{"compound": "Cu2BeSnTe4", "space_group": "I-4, no. 82", "method": "r2SCAN+rVV10", "average on-site IFC (Cu) [N/m]": 70, "average on-site IFC (Be) [N/m]": 93, "average on-site IFC (Sn) [N/m]": 150, "average on-site IFC (Te) [N/m]": 128}
{"compound": "hcp Sc", "space_group": "P63/mmc", "method": "r²SCAN", "average on-site IFC (Sc) [N/m]": 79}
{"compound": "TeO3", "space_group": "R-3c, no. 167", "method": "r²SCAN", "average on-site IFC (Te) [N/m]": 678, "average on-site IFC (O) [N/m]": 254}
{"compound": "Ca2ZnN2", "space_group": "I4/mmm", "method": "r²SCAN", "average on-site IFC (Ca) [N/m]": 118, "average on-site IFC (Zn) [N/m]": 232, "average on-site IFC (N) [N/m]": 175}
{"compound": "ordered CdTe0.25Se0.75", "space_group": "P-43m, no. 215", "method": "r2SCAN+rVV10", "average on-site IFC (Cd) [N/m]": 85, "average on-site IFC (Te) [N/m]": 119, "average on-site IFC (Se) [N/m]": 112}
{"compound": "CuZn2AlSe4", "space_group": "I-42m, no. 121", "method": "r²SCAN", "average on-site IFC (Cu) [N/m]": 61, "average on-site IFC (Zn) [N/m]": 98, "average on-site IFC (Al) [N/m]": 170, "average on-site IFC (Se) [N/m]": 146}
{"compound": "Rb2LiVCl6", "space_group": "C2/m", "method": "r2SCAN+U", "average on-site IFC (Rb) [N/m]": 18, "average on-site IFC (Li) [N/m]": 24, "average on-site IFC (V) [N/m]": 195, "average on-site IFC (Cl) [N/m]": 62}
{"compound": "perovskite KMgF3", "space_group": "Pm-3m, no. 221", "method": "r²SCAN", "average on-site IFC (K) [N/m]": 52, "average on-site IFC (Mg) [N/m]": 201, "average on-site IFC (F) [N/m]": 102}
{"compound": "CaCuP", "space_group": "P63/mmc, no. 194", "method": "r²SCAN", "average on-site IFC (Ca) [N/m]": 79, "average on-site IFC (Cu) [N/m]": 99, "average on-site IFC (P) [N/m]": 132}
{"compound": "InAl2F9", "space_group": "P321, no. 150", "method": "r²SCAN", "average on-site IFC (In) [N/m]": 358, "average on-site IFC (Al) [N/m]": 379, "average on-site IFC (F) [N/m]": 163}
{"compound": "xenotime TmPO4", "method": "r²SCAN", "average on-site IFC (Tm) [N/m]": 267, "average on-site IFC (P) [N/m]": 1021, "average on-site IFC (O) [N/m]": 351}
{"compound": "alpha-quartz-type GaAsO4", "method": "r²SCAN", "average on-site IFC (Ga) [N/m]": 376, "average on-site IFC (As) [N/m]": 813, "average on-site IFC (O) [N/m]": 307}